Simulation summary

crystal & symmetry & system & method & remark & result \\
\hline
trigonal Pb5Ge2Si5 & P3m1 & at 2 GPa & LDA & - & near-Fermi-level density of states (DOS, window half-width ≈ 0.4 eV) 0.349 states/eV per atom \\
SnTe2 & Fd-3m & +3% biaxial strain in the (001) plane, other dimensions held & AM05 & - & near-Fermi-level density of states (DOS, window half-width ≈ 0.4 eV) 0.632 states/eV per atom \\
monoclinic Si6C5Ge & Cm & biaxially strained by -0.5% in the (001) plane & PBE & - & near-Fermi-level density of states (DOS, window half-width ≈ 0.4 eV) 0.104 states/eV per atom; total energy per atom referenced to zero strain 0.891 meV per atom; average in-plane stress (σ_xx + σ_yy)/2 (tensile > 0) -2.230 GPa \\
TiTaC & Imma & - & AM05 & - & near-Fermi-level density of states (DOS, window half-width ≈ 0.4 eV) 0.625 states/eV per atom \\
Mo3VSe8 & Pmm2 & +3% shear strain between [001] and [010] & r²SCAN+D3(BJ) & - & near-Fermi-level density of states (DOS, window half-width ≈ 0.4 eV) 0.266 states/eV per atom; total energy per atom referenced to zero strain 0.842 meV per atom; τ 0.417 GPa \\
trigonal Ru5Co & P-3m1 & - & PBEsol & - & near-Fermi-level density of states (DOS, window half-width ≈ 0.4 eV) 0.936 states/eV per atom; electron spin polarization in an energy window around E_F -3.76 %; maximum atom-resolved spin moment 1.089 μB \\
monoclinic W3MoSi8 & C2/m & at 10 GPa & WC & - & near-Fermi-level density of states (DOS, window half-width ≈ 0.4 eV) 0.114 states/eV per atom \\
trigonal Nb3MoS2Se6 & P3m1 & - & LDA & doubtful & near-Fermi-level density of states (DOS, window half-width ≈ 0.4 eV) 0.553 states/eV per atom \\